Computed values

At the PET-MAD-S 1.6 (machine-learned potential) level, the (110) surface of Hf2NbGa (P4/mmm) (12.1 Å film) shows a surface energy σ of 1.96 J m-2.
According to r²SCAN, Cr substituting for Ag in AgNCO (P21/m) (1 in 8) (remark: doubtful: it includes the strain energy of another functional's geometry) has a substitutional energy of -0.17 eV.
According to MACE-MPA-0+D3(BJ) (machine-learned potential), substitutional Ga on the Mg site (site 1 of 2) in rhombohedral Cd1 Mg1 Te2 (#160) (1 in every 8 substituted) has a substitutional energy of 1.68 eV.
According to GGA-PBEsol, a (10-10) slab of trigonal Ge2 Ir2 La1 Mg1 (#164) (3.7 Å thick) has an electronic density of states near the Fermi level (within about 0.2 eV) of 0.524 states/eV per atom.
According to HSE, tetragonal Au1 C2 K1 (#123) has a ΔHf of 0.15 eV atom⁻¹.
At the r²SCAN level, a (010) slab of monoclinic Ag2 Al1 (#11) (8.9 Å thick) shows a vacuum work function of 4.20 eV.
According to PET-OMat-S (machine-learned potential), Pb substituting for Ag in Ag2HgSnSe2Te2 (C2) (1 in 8) has a substitutional energy of -0.06 eV.
According to r²SCAN, orthorhombic Cu5 Mg1 Sc6 (#65) has an electronic density of states near the Fermi level (within about 0.4 eV) of 0.754 states/eV per atom.
According to r2SCAN+D3(BJ)-ATM, a neutral Ti-site vacancy in orthorhombic Ca1 O3 Ti1 (#74) (40-site supercell, all Δμ = 0 relative to the elemental phases) has a defect formation energy of 16.63 eV.
At the r²SCAN level, a neutral Li-site vacancy (next to 4 Ga and 4 Li) in cubic Ga1 Li2 Rh1 (#216) (32-site supercell, all Δμ = 0 relative to the elemental phases) shows a defect formation energy of 1.07 eV.
According to PET-OMat-S (machine-learned potential), cubic Al1 Co2 Si1 (#225) has a speed of sound (longitudinal, polycrystalline) of 6.820 km/s, a transverse acoustic velocity vT in polycrystalline form of 3.463 km/s and a θD from the mean sound velocity of 517.9 K.
According to r2SCAN+D3(BJ), a sheet of ZrTeS4 (P2/m) (3 layers) (remark: doubtful) has a hole effective mass (harmonic mean over directions) of 0.180 m₀.